DFT results

- tetragonal Rh8Al in I4/mmm, (110) surface, 11.3 Å film: HSE06 hybrid DFT (remark: doubtful: it includes the strain energy of another functional's geometry) surface formation energy 2.2 J/m2
- Cd2Hg2STe3 in R3m, (11-20) surface, 11.2 Å film: HSEsol (remark: doubtful: it includes the strain energy of another functional's geometry) surface formation energy 0.2 J/m2
- CoNiSi4 in Pmmn, (100) surface, 7.5 Å film: DFT (PBEsol) surface formation energy 1.8 J/m2
- monoclinic LaGa3 in C2/m, (100) surface, 10.9 Å film: HSE06 hybrid DFT (remark: doubtful: it includes the strain energy of another functional's geometry) surface formation energy 0.9 J/m2
- L10 FeNi in P4/mmm, (110) surface, 5.2 Å film: DFT (PBEsol) surface formation energy 2.7 J/m2
- trigonal LiRhS2 in P-3m1, (10-10) surface, 9.3 Å film: DFT-LDA (remark: doubtful: it includes the strain energy of another functional's geometry) surface formation energy 1.1 J/m2
- orthorhombic MoBiO4 in Pnc2, (010) surface, 5.4 Å film: PET-OMat-S (machine-learned potential) surface formation energy 0.4 J/m2
- Ta11W in Cmmm, (010) surface, 6.9 Å film: EAM (force field) surface formation energy 2.0 J/m2
- tetragonal CaZn2AlSi in I-4m2, (100) surface, 8.0 Å film: r2SCAN meta-GGA surface formation energy 0.9 J/m2
- CdIn4P4Se in R3m, (11-20) surface, 8.4 Å film: DFT (PBEsol) surface formation energy 0.6 J/m2
- V7Ge in I4/mmm, (100) surface, 6.3 Å film: HSE06 hybrid DFT (remark: doubtful: it includes the strain energy of another functional's geometry) surface formation energy 2.7 J/m2
- orthorhombic Ba2PbF6 in Immm, (100) surface, 4.3 Å film: r2SCAN meta-GGA surface formation energy 0.4 J/m2
- cubic TaO in Pm-3m, (110) surface, 6.9 Å film: SevenNet-l3i5 (machine-learned potential) surface formation energy 2.4 J/m2
- rhombohedral Ca4PdAu2Ag in R-3m, (11-20) surface, 12.6 Å film: PET-OMat-S (machine-learned potential) surface formation energy 0.5 J/m2
- tetragonal MoPt2Cu in P4/mmm, (110) surface, 5.8 Å film: SOGGA (remark: doubtful: it includes the strain energy of another functional's geometry) surface formation energy 2.8 J/m2
- rhombohedral Li4BaAs2 in R-3m, (10-11) surface, 11.4 Å film: WC (remark: doubtful: it includes the strain energy of another functional's geometry) surface formation energy 0.6 J/m2